Calculated properties

r2SCAN gives Ca<sub>3</sub>IrCu<sub>2</sub> (Pnma, #62) a bulk resistivity times mean free path along the axis where the product is largest of 43.6 ×10⁻¹⁶ Ω m².
r2SCAN gives Ti<sub>4</sub>TaFe (C2/m, #12) a bulk resistivity times mean free path along the axis where the product is largest of 22.0 ×10⁻¹⁶ Ω m² and a spin polarization of the current of 20 %.
r2SCAN+rVV10 gives CoPt<sub>2</sub>Te<sub>6</sub> (C2/m, #12) a bulk resistivity times mean free path along the axis where the product is largest of 53.3 ×10⁻¹⁶ Ω m².
r2SCAN gives CoPd<sub>5</sub>Se (P4/mmm, #123) a bulk resistivity times mean free path along the axis where the product is largest of 25.7 ×10⁻¹⁶ Ω m².
r2SCAN predicts that Ba2Pd3AgIn4 (P-4m2) has a bulk resistivity times mean free path along the axis where the product is largest of 28.7 ×10⁻¹⁶ Ω m².
r2SCAN predicts that Ba3InIr2O9 (P63/mmc) has a bulk resistivity times mean free path along the axis where the product is largest of 357 ×10⁻¹⁶ Ω m².
r2SCAN+rVV10 gives Ba<sub>2</sub>PdCu (R3m, #160) a bulk resistivity times mean free path along the axis where the product is largest of 21.4 ×10⁻¹⁶ Ω m².
r2SCAN gives Rh<sub>2</sub>ZnAl (P4/mmm, #123) a bulk resistivity times mean free path along the axis where the product is largest of 14.1 ×10⁻¹⁶ Ω m².
r2SCAN gives YZn2In (Pmma) a bulk resistivity times mean free path along the axis where the product is largest of 25.4 ×10⁻¹⁶ Ω m².
r2SCAN predicts that La<sub>2</sub>Ni<sub>3</sub>IrSn<sub>4</sub> (P-4m2, #115) has a bulk resistivity times mean free path along the axis where the product is largest of 24.3 ×10⁻¹⁶ Ω m² and a spin polarization of the current of 7 %.
r2SCAN predicts that W<sub>3</sub>Mo (Immm, #71) has a bulk resistivity times mean free path along the axis where the product is largest of 8.72 ×10⁻¹⁶ Ω m².
r2SCAN gives CaPtGe<sub>2</sub> (Cmcm, #63) a bulk resistivity times mean free path along the axis where the product is largest of 34.2 ×10⁻¹⁶ Ω m².
r2SCAN predicts that Y<sub>2</sub>Zr (C2/m, #12) has a bulk resistivity times mean free path along the axis where the product is largest of 88.6 ×10⁻¹⁶ Ω m².
r2SCAN predicts that Ti<sub>2</sub>PtN (Cmcm, #63) has a bulk resistivity times mean free path along the axis where the product is largest of 27.7 ×10⁻¹⁶ Ω m².
r2SCAN gives Y<sub>3</sub>Ir (Pnma, #62) a bulk resistivity times mean free path along the axis where the product is largest of 34.2 ×10⁻¹⁶ Ω m².
r2SCAN predicts that TaFeP (Pnma) has a bulk resistivity times mean free path along the axis where the product is largest of 48.3 ×10⁻¹⁶ Ω m².